Calculated properties

hybrid DFT (HSE06) gives a neutral Pt vacancy in PtPd4Se8 (R-3m) (52-atom cell) (remark: doubtful) a near-Fermi-level density of states (DOS, window half-width ≈ 0.4 eV) of 0.236 states/eV per atom.
mBEEF predicts that a neutral Fe-site vacancy (14-fold site) in Fe6BSi2 (P31m) (27-atom supercell) has a near-Fermi-level density of states (DOS, window half-width ≈ 0.4 eV) of 0.477 states/eV per atom, a spin polarization near E_F of -53.54 %, a total magnetic moment per cell of 37.5 Bohr magnetons and a max. atomic spin moment m_s of 2.429 Bohr magnetons.
hybrid DFT (HSE06) gives Ba substituting for Sr (site 3 of 3) in Sr5Au4Ge (P4/mmm) (1 in 20) a near-Fermi-level density of states (DOS, window half-width ≈ 0.4 eV) of 0.500 states/eV per atom.
r²SCAN+rVV10 gives Hf5FeSb2 (C2/c) a near-Fermi-level density of states (DOS, window half-width ≈ 0.4 eV) of 0.878 states/eV per atom.
DFT (r2SCAN) predicts that a neutral In-site vacancy (site 3 of 3) in CoIn6 (P4/mmm) (28-atom supercell) has a near-Fermi-level density of states (DOS, window half-width ≈ 0.4 eV) of 0.534 states/eV per atom.
r²SCAN+D3(BJ)-ATM gives Zr substituting for Nb (14-fold site) in Nb4W2Mo3 (P-3m1) (1 in 16) (remark: doubtful: the average over energy may be far from the value at the Fermi level itself, and can even change the other way) a near-Fermi-level density of states (DOS, window half-width ≈ 0.4 eV) of 0.594 states/eV per atom.
HISS gives AuSn4Sb (C2/c) a near-Fermi-level density of states (DOS, window half-width ≈ 0.4 eV) of 0.403 states/eV per atom.
DFT (r2SCAN) gives Ge incorporated on the Si sublattice (next to 6 Hf, 2 Pd and 1 Si) in Hf3Pd4Si4 (Immm) (12.5% Ge doping) a near-Fermi-level density of states (DOS, window half-width ≈ 0.4 eV) of 0.297 states/eV per atom.
hybrid DFT (HSE06) gives Pt substituting for Pd in Sr2PdSn3 (Fmmm) (1 in 4) a near-Fermi-level density of states (DOS, window half-width ≈ 0.4 eV) of 0.371 states/eV per atom.
DFT (PBEsol) gives Cu incorporated on the Ni sublattice in NiAl3 (Pmmm) (site fraction 1/8) a near-Fermi-level density of states (DOS, window half-width ≈ 0.4 eV) of 0.398 states/eV per atom.
r²SCAN+rVV10 predicts that NbSn4S8Se2 (P-3m1) has a near-Fermi-level density of states (DOS, window half-width ≈ 0.4 eV) of 0.171 states/eV per atom.
r²SCAN+SOC gives a neutral Sr-site vacancy (3-fold site) in Sr5BiAs2 (I4/mcm) (32-atom supercell) a near-Fermi-level density of states (DOS, window half-width ≈ 0.4 eV) of 0.241 states/eV per atom.
hybrid DFT (HSE06) predicts that HfNb2C2 (C2/m) has a near-Fermi-level density of states (DOS, window half-width ≈ 0.4 eV) of 0.246 states/eV per atom.
DFT (PBEsol) predicts that Re2Pd5Cu (I4/mmm) has a near-Fermi-level density of states (DOS, window half-width ≈ 0.4 eV) of 1.423 states/eV per atom, a spin polarization near E_F of -2.42 % and a max. atomic spin moment m_s of 0.553 Bohr magnetons.
DFT-LDA gives a neutral Hf-site vacancy (next to 4 Hf and 12 Mn) in Hf3Mn8Al (P3m1) (36-atom supercell) a near-Fermi-level density of states (DOS, window half-width ≈ 0.4 eV) of 1.181 states/eV per atom and a max. atomic spin moment m_s of 0.003 Bohr magnetons.
DFT-LDA gives Hf incorporated on the Rh sublattice in CsCl-type RhIn (site fraction 1/16) a near-Fermi-level density of states (DOS, window half-width ≈ 0.4 eV) of 0.550 states/eV per atom.